DFT results

## monoclinic indium monoselenide, 2D form, layer number N = 1
SevenNet-l3i5+D3(BJ) (machine-learned potential) results
cleavage energy Ecl: 0.4 J m⁻²

## SnSi7 (P-43m), neutral Si vacancy (next to 4 Si), 32-atom cell
PW91 results
calculated HOMO-LUMO gap: 0.000 eV

## InGaAlAs3 (Cm), (010) surface, 8.3 Å film
DFT-PBE results
surface energy σ: 0.5 J m⁻²

## Sn5Si7 (P3m1), neutral Sn vacancy (site 5 of 5), 36-atom cell
DFT-PBE results
remark: doubtful
net spin magnetic moment per cell: 0.225 μ_B
maximum site-projected spin moment: 0.013 μ_B